DFT results

rMS-RPBEl run on tetragonal ordered W0.5Mo0.5Pt (space group No. 139) finished: volume = 15.0 Å³ per atom